Calculated properties

According to r2SCAN meta-GGA, a scandium-for-titanium substitution (Sc_Ti) in a sheet of TiSn2S6 (1 out of 4) has a work function of 7.10 eV.

At the GGA-PBEsol level, an indium-for-gallium substitution (In_Ga) (site 4 of 6) in ordered GaP0.5Sb0.5 in P1, #1 (1 out of 12) shows a substitution energy of 0.36 eV.

According to r2SCAN meta-GGA, a carbon-for-nitrogen substitution (C_N) in Y4N3 in Pm-3m, #221 (1 out of 24) has a lattice constant a of 4.908 Å, a mean distance from the doped site to its 6 nearest neighbours of 2.460 Å and a change in volume per atom of 0.517 %.

At the r2SCAN meta-GGA level, a neutral missing phosphorus atom (v_P) in ordered GaP0.25As0.25Sb0.5 in R3m, #160 (calculated in a cell of 32 atoms) (remark: doubtful: a label or description may not fit the structure that was computed) shows a density of states within about 0.4 eV of the Fermi level of 0.204 states/eV per atom.

According to r2SCAN meta-GGA, LiAg3Cd2Ge2Se6Te2 in P1, #1 has a hole mass (harmonic mean over directions) of 0.244 m_e and an energy of mixing from Li2CdGeSe3Te and Ag2CdGeSe3Te in the Cm structure of -0.498 meV/atom.

At the mBEEF level, a phosphorus-for-oxygen substitution (P_O) (4-fold site) in SrSnO3 in Imma, #74 (doped with 2.78% phosphorus) shows a net spin moment of the cell of 1 μB and a largest spin moment on one atom of 0.361 μB.

According to HSE06 hybrid DFT, Sr2Pd4CuGe3 in P-4m2, #115 has a density of states within about 0.4 eV of the Fermi level of 0.436 states/eV per atom.

At the r2SCAN meta-GGA level, Lu4Te3S3O in C2 shows a mean electron effective mass of 0.25 electron masses.

At the PBEsol+SOC level, the (010) surface of AgCoF4 in Cmmm (3.6 Å film) (remark: not the ground state) shows a work function of 6.89 eV.

At the r2SCAN meta-GGA level, YRhCd4 in F-43m, #216 shows a shear modulus (Hill average) of 45.66 GPa, a Young's modulus (Hill average) of 117.7 GPa, an elastic constant C11 of 154.4 GPa, an elastic constant C12 of 62.56 GPa, an elastic constant C44 of 45.49 GPa and a highest zone-centre vibration of the computed cell of 259.6 cm⁻¹.

According to evGW0@r2SCAN, NaLiMnS2 in P1, #1 has a calculated widest gap near the Fermi level of 4.410 eV and a calculated gap between filled and empty levels of 4.410 eV.

At the SevenNet-0 (machine-learned potential) level, ScRuNiZn in F-43m, #216 shows a lowest optical phonon at the zone centre (negative if imaginary) of 92.00 cm⁻¹.

According to r2SCAN meta-GGA, Cu substituting for Mo (10-fold site) in MoAl4 in Cm (1 in 6) has a density of states within about 0.4 eV of the Fermi level of 0.304 states/eV per atom.

At the GGA-PBEsol level, a (0 0 1)-oriented CoTeO3 surface in Pnma, #62 (5.3 Å thick film) (remark: not the ground state) shows a net magnetic moment of 0.26 μB per atom.

At the OFR2 level, MnPd12Au3 in P4/mmm, #123 shows a density of states within about 0.4 eV of the Fermi level of 1.165 states/eV per atom and a largest spin moment on one atom of 4.014 μB.

At the DFT-LDA level, a (0 1 0)-oriented HgGeSe surface in P2_1/m, #11 (9.9 Å thick film) shows an electron affinity of 4.49 eV.